Simulation summary

[DD-r2SCAN] monoclinic HfO2 [P21/c], Sn on Hf's site next to Ta on Hf's site, in its lowest form at each charge (remark: not checked against measurements): lowest principal value of the defect elastic dipole, q = +1, Fermi energy at the valence-band maximum (expansion positive) = -9.2 eV, P_2 (principal elastic dipole components ordered P_1 ≤ P_2 ≤ P_3, positive = expansive), q = +1, E_F = E_VBM = -6.2 eV, largest principal value of the elastic dipole tensor in charge state +1 with the Fermi level at the VBM (positive for lattice expansion) = -0.2 eV
[DFT-r2SCAN] α-Al2O3 [R-3c], Zn on Al's site next to a vacancy of Al, in its lowest form at each charge (remark: the pair may not be bound; the supercell may bias an open shell's anisotropy; not checked against measurements): lowest principal value of the defect elastic dipole, q = -3, Fermi energy at the valence-band maximum (expansion positive) = 6.3 eV, P_2 (principal elastic dipole components ordered P_1 ≤ P_2 ≤ P_3, positive = expansive), q = -3, E_F = E_VBM = 21.9 eV, largest principal value of the elastic dipole tensor in charge state -3 with the Fermi level at the VBM (positive for lattice expansion) = 25.0 eV
[DFT-r2SCAN] B4 ZnO, F_O-Sn_Zn complex, lowest-energy configuration for each charge state (remark: not checked against measurements): lowest principal value of the defect elastic dipole, q = +1, Fermi energy at the valence-band maximum (expansion positive) = 9.6 eV, P_2 (principal elastic dipole components ordered P_1 ≤ P_2 ≤ P_3, positive = expansive), q = +1, E_F = E_VBM = 11.2 eV, largest principal value of the elastic dipole tensor in charge state +1 with the Fermi level at the VBM (positive for lattice expansion) = 14.5 eV
[DD-r2SCAN] wurtzite GaN [P6_3mc], In_Ga-Ga_i complex, lowest-energy configuration for each charge state (remark: not checked against measurements): lowest principal value of the defect elastic dipole, q = +3, Fermi energy at the valence-band maximum (expansion positive) = 20.8 eV, P_2 (principal elastic dipole components ordered P_1 ≤ P_2 ≤ P_3, positive = expansive), q = +3, E_F = E_VBM = 30.7 eV, largest principal value of the elastic dipole tensor in charge state +3 with the Fermi level at the VBM (positive for lattice expansion) = 32.9 eV
[DFT-HSE06] diamond cubic Si [Fd-3m], Pt on Si's site next to interstitial H, in its lowest form at each charge: lowest principal value of the defect elastic dipole, q = +1, Fermi energy at the valence-band maximum (expansion positive) = -4.1 eV, P_2 (principal elastic dipole components ordered P_1 ≤ P_2 ≤ P_3, positive = expansive), q = +1, E_F = E_VBM = -4.0 eV, largest principal value of the elastic dipole tensor in charge state +1 with the Fermi level at the VBM (positive for lattice expansion) = 9.8 eV
[DFT-r2SCAN] MgO [Fm-3m], Al on Mg's site next to Na on Mg's site, in its lowest form at each charge (remark: not checked against measurements): algebraically smallest eigenvalue of P_ij, the elastic dipole tensor, in the 0 charge state (positive if the crystal expands) = -0.7 eV, middle principal value of the elastic dipole tensor P_ij at q = 0 (positive = expands the crystal) = 0.8 eV, largest principal value of the elastic dipole tensor in charge state 0 (positive for lattice expansion) = 1.5 eV
[DFT-HSE06] cubic In2O3, N_O-Zn_In complex, lowest-energy configuration for each charge state (remark: not checked against measurements): lowest principal value of the defect elastic dipole, q = +4, Fermi energy at the valence-band maximum (expansion positive) = 14.7 eV, P_2 (principal elastic dipole components ordered P_1 ≤ P_2 ≤ P_3, positive = expansive), q = +4, E_F = E_VBM = 18.1 eV, largest principal value of the elastic dipole tensor in charge state +4 with the Fermi level at the VBM (positive for lattice expansion) = 21.8 eV
[DD-r2SCAN] monoclinic ZrO2 [P21/c], Nb on Zr's site next to Y on Zr's site, in its lowest form at each charge (remark: not checked against measurements): algebraically smallest eigenvalue of P_ij, the elastic dipole tensor, in the 0 charge state (positive if the crystal expands) = 0.3 eV, middle principal value of the elastic dipole tensor P_ij at q = 0 (positive = expands the crystal) = 2.6 eV, largest principal value of the elastic dipole tensor in charge state 0 (positive for lattice expansion) = 5.3 eV
[DD-r2SCAN] zircon-type ZrSiO4, P_Si-Y_Zr complex, lowest-energy configuration for each charge state (remark: the supercell may bias an open shell's anisotropy; not checked against measurements): lowest principal value of the defect elastic dipole, q = +1, Fermi energy at the valence-band maximum (expansion positive) = 5.8 eV, P_2 (principal elastic dipole components ordered P_1 ≤ P_2 ≤ P_3, positive = expansive), q = +1, E_F = E_VBM = 10.2 eV, largest principal value of the elastic dipole tensor in charge state +1 with the Fermi level at the VBM (positive for lattice expansion) = 15.9 eV
[DFT-r2SCAN] diamond (C), Al_C-S_C complex, lowest-energy configuration for each charge state: lowest principal value of the defect elastic dipole, q = +1, Fermi energy at the valence-band maximum (expansion positive) = 33.5 eV, P_2 (principal elastic dipole components ordered P_1 ≤ P_2 ≤ P_3, positive = expansive), q = +1, E_F = E_VBM = 54.8 eV, largest principal value of the elastic dipole tensor in charge state +1 with the Fermi level at the VBM (positive for lattice expansion) = 54.8 eV
[DFT-HSE06] alpha-quartz GeO2 [P3121], Al on Ge's site next to F on O's site, in its lowest form at each charge (remark: not checked against measurements): algebraically smallest eigenvalue of P_ij, the elastic dipole tensor, in the 0 charge state (positive if the crystal expands) = -0.4 eV, middle principal value of the elastic dipole tensor P_ij at q = 0 (positive = expands the crystal) = 0.7 eV, largest principal value of the elastic dipole tensor in charge state 0 (positive for lattice expansion) = 3.1 eV
[DD-r2SCAN] 4H-SiC [P63mc], C on Si's site next to P on Si's site, in its lowest form at each charge (remark: not checked against measurements): lowest principal value of the defect elastic dipole, q = +1, Fermi energy at the valence-band maximum (expansion positive) = -20.5 eV, P_2 (principal elastic dipole components ordered P_1 ≤ P_2 ≤ P_3, positive = expansive), q = +1, E_F = E_VBM = -17.6 eV, largest principal value of the elastic dipole tensor in charge state +1 with the Fermi level at the VBM (positive for lattice expansion) = -16.0 eV